La2Ni2I in P-6m2, -1.5% biaxial strain in the (11-20) plane by MACE-MPA-0 (machine-learned potential) => energy relative to the unstrained cell 1.874 meV/atom, mean in-plane stress, positive in tension -0.754 GPa
In2V2O3S3 in C2, monoclinic, +1.6% (001) biaxial strain by DFT-PBE => net magnetic moment 0.39 μB per atom
PbSiC2 in P3m1 by MACE-MPA-0 (machine-learned potential) => volume 14.5 Å³ per atom
GeBi4Te7 in P-3m1, trigonal by DFT-r2SCAN => hole mass (harmonic mean over directions) 0.084 m_e
GeSi5N8 in I-4, tetragonal, +4.5% biaxial strain parallel to (100), zero out-of-plane strain by DFT-PBEsol (remark: doubtful) => hole mass (harmonic mean over directions) 1.390 m_e
delta-TiN, -0.75% (001) biaxial strain by PET-OMat-S (machine-learned potential) (remark: without LO-TO splitting) => highest zone-center phonon frequency 508 cm⁻¹
hexagonal Li3P in P63/mmc, hexagonal, +1% (0001) biaxial strain by PBE+D3 => lowest optical phonon at the zone centre (negative if imaginary) 126.9 cm⁻¹
Pb2ZrTiO6 in Amm2, orthorhombic, uniaxial strain ε = +2% along [010] by DFT-PBE => computed band gap 2.32 eV
CdHgZnSe3 in Imm2, orthorhombic, uniaxial strain ε = -2.25% along [100] by DFT-PBEsol => lattice constant a 4.094 Å, lattice constant b 4.193 Å, lattice constant c 18.26 Å, density 6.518 g/cm³, mean distance to the nearest neighbour 2.540 Å, shortest distance from Cd to its first shell of neighbours 2.612 Å
Pb2ZrHfO6 in Amm2, orthorhombic by DFT-PBE => hole mass (harmonic mean over directions) 0.613 m_e
Ge3Si in P-4m2, tetragonal, -3% biaxial strain parallel to (100), zero out-of-plane strain by HSEsol (remark: doubtful: the step to a band edge, which was taken from another method's bands, may not hold here) => computed band gap 0.59 eV
WP in Fm-3m, cubic, at a pressure of 2.5 GPa by DFT-PBEsol (remark: doubtful) => mean Fermi velocity 5.277 10⁵ m/s
TaNb2C3 in Immm, orthorhombic by PET-MAD-S 1.6 (machine-learned potential) => bulk modulus 230 GPa
Mn2AuAl in P4/mmm, tetragonal by DFT-PBE => net magnetic moment 0.00 μB per atom
CaMgCo2Al8 in Cmmm, orthorhombic, +1% (001) biaxial strain by DFT-PBE => density of states within about 0.4 eV of the Fermi level 0.293 states/eV per atom, energy relative to the unstrained cell 1.276 meV/atom, mean in-plane stress, positive in tension 1.269 GPa
GeTaCSn in P3m1, at 2 GPa by PET-MAD-S 1.6 (machine-learned potential) => volume 19.2 Å³ per atom